[r²SCAN+rVV10] adsorbate-free Co (0001) facet, surface Co atom (bonded to H and 9 Co; level with the adsorbate-free surface's top heavy atom; one of 2 alike) beside the adsorbed product of the step BH3 → BH2* + H*, at a coverage of 1.19/nm² (remark: the product may have lower forms): bond length Co-H = 1.75 Å, shortest bond length Co-Co = 2.42 Å, longest bond length Co-Co = 2.48 Å